First-principles data

GaInScN3 in P3m1, trigonal (+0.75% uniaxial strain parallel to [0001]) was studied in TM, where its V/N equals 11.3 Å³ per atom.
BiZr3 in P63/mmc, hexagonal was studied in DFT-PBEsol, where its DOS near E_F (about ±0.2 eV) equals 1.195 states/eV per atom.
Within SevenNet-l3i5 (machine-learned potential), Mo3Ta4 in P6/mmm, hexagonal is found to have a single-crystal elastic constant C44 of 36.88 GPa, an isotropic Poisson ratio (VRH) of 0.411, a longitudinal sound speed in the polycrystalline material of 4.603 km/s, an aggregate shear-wave velocity V_S of 1.786 km/s and a Debye temperature Θ_D from the average sound velocity of 231.6 K.
Within DFT-PBEsol, Al4Sb3Se in Pmm2, orthorhombic is found to have a DOS near E_F (about ±0.2 eV) of 0.305 states/eV per atom.
Within hybrid DFT (HSE06), RbScCdF6 in P312 (remark: without LO-TO splitting) is found to have a highest-frequency Γ mode without LO–TO splitting of 481 cm⁻¹.
Within DFT-PBEsol, Co2Zr2Ca in I4/mmm, tetragonal is found to have a V/N of 19.3 Å³ per atom.
Ga3InAu4Hf4 in P-43m, cubic was studied in HSE12, where its longitudinal sound speed in the polycrystalline material equals 4.235 km/s, its aggregate shear-wave velocity V_S equals 2.290 km/s and its Debye temperature Θ_D from the average sound velocity equals 277.3 K.
CdCN2 in R-3m (+3% shear strain between [0001] and [11-20]) was studied in DFT (r2SCAN), where its lowest zone-centre optic mode frequency (negative when imaginary) equals 193.6 cm⁻¹.